First-principles data

gaseous InH(NH3), name: amminehydridoindium by binary-encounter-Bethe (BEB) theory on G0W0 levels//ωB97X-D3(BJ) (remark: not checked against measurements) → total electron-impact ionization cross section at 50 eV 8.94 Å², total electron-impact ionization cross section at 70 eV 9.13 Å², total electron-impact ionization cross section at 100 eV 8.73 Å², total electron-impact ionization cross section at 200 eV 6.95 Å², total electron-impact ionization cross section at 500 eV 4.19 Å², total electron-impact ionization cross section at 1000 eV 2.58 Å²
gaseous SiMe3(NiPr2), name: (diisopropylamino)trimethylsilane by binary-encounter-Bethe (BEB) theory on G0W0 levels//ωB97X-D3(BJ) (remark: not checked against measurements) → total electron-impact ionization cross section at 50 eV 32.0 Å², total electron-impact ionization cross section at 70 eV 33.6 Å², total electron-impact ionization cross section at 100 eV 32.4 Å², total electron-impact ionization cross section at 200 eV 25.2 Å², total electron-impact ionization cross section at 500 eV 14.6 Å², total electron-impact ionization cross section at 1000 eV 8.79 Å²
gaseous BMe(NMe2)2, name: bis(dimethylamino)(methyl)borane by binary-encounter-Bethe (BEB) theory on G0W0 levels//ωB97X-D3(BJ) (remark: not checked against measurements) → total electron-impact ionization cross section at 50 eV 21.3 Å², total electron-impact ionization cross section at 70 eV 22.5 Å², total electron-impact ionization cross section at 100 eV 21.9 Å², total electron-impact ionization cross section at 200 eV 17.2 Å², total electron-impact ionization cross section at 500 eV 10.1 Å², total electron-impact ionization cross section at 1000 eV 6.08 Å²
gaseous Ru(CO)3(PH3), name: tricarbonyl(phosphine)ruthenium by binary-encounter-Bethe (BEB) theory on G0W0 levels//ωB97X-D3(BJ) (remark: not checked against measurements) → total electron-impact ionization cross section at 50 eV 19.4 Å², total electron-impact ionization cross section at 70 eV 20.7 Å², total electron-impact ionization cross section at 100 eV 20.5 Å², total electron-impact ionization cross section at 200 eV 16.7 Å², total electron-impact ionization cross section at 500 eV 10.1 Å², total electron-impact ionization cross section at 1000 eV 6.17 Å²
gaseous TiMeCl, name: chloro(methyl)titanium by binary-encounter-Bethe (BEB) theory on G0W0 levels//ωB97X-D3(BJ) (remark: not checked against measurements) → total electron-impact ionization cross section at 50 eV 11.1 Å², total electron-impact ionization cross section at 70 eV 11.5 Å², total electron-impact ionization cross section at 100 eV 11.0 Å², total electron-impact ionization cross section at 200 eV 8.63 Å², total electron-impact ionization cross section at 500 eV 5.03 Å², total electron-impact ionization cross section at 1000 eV 3.04 Å²
gaseous Rh(Me-amd)(C2H4), name: (N,N'-dimethylacetamidinato)(ethylene)rhodium by binary-encounter-Bethe (BEB) theory on G0W0 levels//ωB97X-D3(BJ) (remark: not checked against measurements) → total electron-impact ionization cross section at 50 eV 29.4 Å², total electron-impact ionization cross section at 70 eV 30.8 Å², total electron-impact ionization cross section at 100 eV 29.8 Å², total electron-impact ionization cross section at 200 eV 23.7 Å², total electron-impact ionization cross section at 500 eV 13.9 Å², total electron-impact ionization cross section at 1000 eV 8.44 Å²
gaseous Al(EtCp)Me, name: (ethylcyclopentadienyl)(methyl)aluminium by binary-encounter-Bethe (BEB) theory on G0W0 levels//ωB97X-D3(BJ) (remark: not checked against measurements) → total electron-impact ionization cross section at 50 eV 24.1 Å², total electron-impact ionization cross section at 70 eV 24.9 Å², total electron-impact ionization cross section at 100 eV 23.7 Å², total electron-impact ionization cross section at 200 eV 18.3 Å², total electron-impact ionization cross section at 500 eV 10.5 Å², total electron-impact ionization cross section at 1000 eV 6.30 Å²
gaseous TiHF, name: fluorohydridotitanium by binary-encounter-Bethe (BEB) theory on G0W0 levels//ωB97X-D3(BJ) (remark: not checked against measurements) → total electron-impact ionization cross section at 50 eV 5.52 Å², total electron-impact ionization cross section at 70 eV 5.91 Å², total electron-impact ionization cross section at 100 eV 5.91 Å², total electron-impact ionization cross section at 200 eV 4.98 Å², total electron-impact ionization cross section at 500 eV 3.11 Å², total electron-impact ionization cross section at 1000 eV 1.94 Å²